{"compound": "thermal ALD of Ru on Ru(0001) from Ru(dmbd)(CO)3, then CH3CH2OH", "system": "doses: 10 Pa for 2 s then 100 Pa for 10 s, with 5 s purges, dmbd: 2,3-dimethylbutadiene", "method": "a mean-field microkinetic model on r2SCAN+rVV10//rev-vdW-DF2 (worse than guessing on published processes)", "remark": "this model missed its lab check; the model has no sink for the precursor's carbon, so any that stays limits growth; no growth of Ru, with solid C favoured; that may be false, as this functional puts deposition too far uphill; not yet steady", "net number of Ru atoms deposited per unit area per cycle at 100 °C [atoms/nm²]": 0.00, "net number of Ru atoms deposited per unit area per cycle at 400 °C [atoms/nm²]": 0.024}